Crystal, Space group, Case, Method, Remark, Result
diamond-cubic Ge, Fd-3m, "pair made of substitutional S and substitutional C, at the measured lattice, charge +1, C3v symmetry, local vibrational mode: the highest of 2, 2-fold degenerate", r²SCAN, -, "harmonic wavenumber 621 cm-1; harmonic wavenumber (64-site cell, one k-point) 634 cm-1; harmonic wavenumber (¹³C in place of ¹²C at the defect's C) 598 cm-1"
amorphous SiO2 with a surface OH density of 4.1 nm⁻², -, "band of the antisymmetric C-H stretch of CH3 bonded to N (the lower in wavenumber of 2 such; 2 modes per cell) at the reacting site before the step O-H* + (O)2Hf(C5H5)(NMe2)* → (O)3Hf(C5H5)* + HNMe2 (earlier: HfCp(NMe2)3 binds at O-H and loses NMe2 as HNMe2, then the grafted group loses NMe2 as HNMe2 to another O-H), slab model with a cell area of 1.5 nm²", r²SCAN+rVV10, "such values missed their lab check in r2SCAN+rVV10; one small patch, and a learned potential made the glass", harmonic wavenumber (intensity-weighted mean) 3010 cm-1; anharmonic wavenumber (Morse estimate) 2879 cm-1; harmonic wavenumber with D in place of H 2227 cm-1